With rMS-RPBEl, we obtain for the (100) surface of TaPd3 [Pmmn] (11.3 Å film) an average DOS within approximately ±0.2 eV of the Fermi level of 0.516 states/eV per atom.
With r²SCAN, we obtain for a film, in (110) orientation, of InPt₂Sc (thickness of about 9 Å, with substitution of the outermost In by Mg) (remark: doubtful) an average DOS within approximately ±0.2 eV of the Fermi level of 0.536 states/eV per atom.
With r²SCAN, we obtain for CCrMoN [P3̄m1] an average DOS within approximately ±0.2 eV of the Fermi level of 0.384 states/eV per atom.
With PBEsol, we obtain for MoNiTi₂ (110) [P4/mmm] (6.6 Å thick film) an average DOS within approximately ±0.2 eV of the Fermi level of 1.208 states/eV per atom.
With vdW-DF2, we obtain for the (100) surface of CuAsSe [Pnma] (5.8 Å film) an average DOS within approximately ±0.2 eV of the Fermi level of 0.094 states/eV per atom.
Calculations on FePt₄ (100) [I4/m] (6.1 Å thick film) with PBEsol yield an average DOS within approximately ±0.2 eV of the Fermi level of 1.099 states/eV per atom, a spin polarization P close to the Fermi level of 5.07 % and a maximum site-projected spin moment of 3.301 μB.
Calculations on Co₂Y₂Zn [Immm] with r²SCAN yield an average DOS within approximately ±0.2 eV of the Fermi level of 0.610 states/eV per atom.
Calculations on ordered HfSb₀.₂₅As₀.₂₅P₀.₅ (112̄0) [P6̄m2] (5.6 Å thick film) with rev-vdW-DF2 yield an average DOS within approximately ±0.2 eV of the Fermi level of 0.394 states/eV per atom.
With rev-vdW-DF2, we obtain for AgY₄Zn (110) [P4/mmm] (12.5 Å thick film) an average DOS within approximately ±0.2 eV of the Fermi level of 1.393 states/eV per atom.
Calculations on Ga₃In₂NiY₃ (101̄0) [P6̄2m] (6.1 Å thick film) with HSE06 yield an average DOS within approximately ±0.2 eV of the Fermi level of 0.636 states/eV per atom.
Calculations on the (110) surface of RuPdP [F-43m] (3.9 Å film) with PBEsol yield an average DOS within approximately ±0.2 eV of the Fermi level of 1.152 states/eV per atom.
With HSE06, we obtain for Ag₃InMg₂ (010) [Cmmm] (20.8 Å thick film) an average DOS within approximately ±0.2 eV of the Fermi level of 0.250 states/eV per atom.